Calculated properties

compound	system	theory	remark	result
Ru(acac)2(CO)2 adsorbed on Ru(0001) precovered with 3.8 NH per nm²	1.59 nm² cell, acac: acetylacetonate	rev-vdW-DF2	-	sum of net atomic Bader charges over the adsorbate -1.44 e; ΔΦ (after minus before adsorption) -0.56 eV; highest adsorbate normal-mode frequency (harmonic approximation) 3112 cm⁻¹
gaseous SnBrI2	name: bromodiiodotin	r2SCAN-D4//ωB97X-D3(BJ)	not checked against measurements	IP_vert 8.43 eV; adiabatic IP 7.94 eV; adiabatic electron affinity 3.81 eV